DFT results

[HSE06 on r²SCAN geometries] InGaZnO4 in the amorphous phase, O atom (bonded to 1 In, 2 Ga and 1 Zn; 3.54 Å from the defect) at interstitial H (charge +1; as a hydroxyl; nearest metals Ga at 2.3 Å, Ga at 2.4 Å, Zn at 2.6 Å, Zn at 2.6 Å and Ga at 2.9 Å) (remark: such values missed their lab check; a learned potential made the glass): ¹⁷O quadrupole coupling constant (C_Q) = -3.58 MHz